With r2SCAN meta-GGA, we obtain for the (210) surface of NiBe (nickel beryllide) [Pm-3m, no. 221] (without spin polarization) a work function of 4.66 eV.
With HSE06+D3, we obtain for CdAlSbTe [R3m, no. 160] a calculated least direct gap of 2.01 eV, a calculated band gap with spin-orbit coupling of 1.75 eV, a density of 5.30 g/cm³ and an energy above competing phases of 17 meV/atom.
With r2SCAN meta-GGA, we obtain for the Zr3Ta2Ga3C (110) surface [P4/mmm, no. 123] a surface energy of 1.48 J/m2.
Calculations on TiTa2B6 [P6/mmm] with r2SCAN meta-GGA yield a shear modulus of 243 GPa and a Young's modulus of 574 GPa.
With vdW-DF3-opt2, we obtain for TiNb2S6 [P-3m1, no. 164] a density of 4.23 g/cm³, an energy above competing phases of 10 meV/atom and a states at Fermi level of 0.65 per eV per atom.
With r2SCAN meta-GGA, we obtain for ScCrO4Cl [C2/m] a density of 3.28 g/cm³, an energy above competing phases of -21 meV/atom and a cohesive energy of 5.27 eV/atom.
Calculations on Sc2S3 (scandium sesquisulfide) [P-1, no. 2] with r2SCAN meta-GGA yield a density of 2.89 g/cm³, an energy above competing phases of 30 meV/atom and a cohesive energy of 5.55 eV/atom. When Sc2S3 (Fddd) is measured, the cohesive energy is 5.71 eV per atom (heats of formation). When Sc2S3 (orthorhombic, Fddd) is measured, the density is 2.91 g/cm³ (298 K).
With r²SCAN+U, we obtain for HgMnTeO6 [P-31c, no. 163] (remark: the magnetic order is undecided) a net moment of 0.33 μB/atom.
Calculations on Li6Mg6In6Te17Se [P1, no. 1] with r2SCAN meta-GGA yield an energy above competing phases of 21 meV/atom and a cohesive energy of 2.97 eV/atom.
Calculations on K2CuNbOTe3 [P2_1/c, no. 14] with HSE06 hybrid DFT yield a calculated least direct gap of 2.07 eV and a calculated band gap with spin-orbit coupling of 2.00 eV.
Calculations on Cs6WO4TeF2 [F-43m, no. 216] with G₀W₀@r²SCAN yield a calculated band gap by G0W0 of 3.92 eV.
Calculations on Li3Mg2NbO6 [Fddd, no. 70] with HSE06 hybrid DFT yield a calculated least direct gap of 5.38 eV, a calculated band gap with spin-orbit coupling of 5.37 eV, a density of 3.87 g/cm³ and an energy above competing phases of -3 meV/atom.
Calculations on the (01-13) surface of SnTe2 (tin ditelluride) [P-3m1, no. 164] with r2SCAN meta-GGA yield a surface energy of 0.14 J/m2.
Calculations on CuPt-ordered In0.5Ga0.5P [R3m, no. 160] with r²SCAN+rVV10 yield a shear modulus of 43 GPa and a Young's modulus of 108 GPa.
With r²SCAN+rVV10, we obtain for the Sr3AlN3 (001) surface [C2/m, no. 12] (remark: may be polar) a surface energy of 1.42 J/m2.
Calculations on Sc2TaGaC2 [P6_3/mmc, no. 194] with r2SCAN meta-GGA yield a density of 6.93 g/cm³, an energy above competing phases of -1 meV/atom, a cohesive energy of 6.47 eV/atom and a states at Fermi level of 0.29 per eV per atom.